First-principles data

Ba₄BiS₂ (Cmcm), (131) surface plane | r2SCAN+rVV10 | surface energy γ: 0.5 J/m2
Ag₃Sb₄Te₈ (P2/m), (010) surface plane | r2SCAN+rVV10 (remark: perhaps lowered by a distortion) | surface energy γ: 0.2 J/m2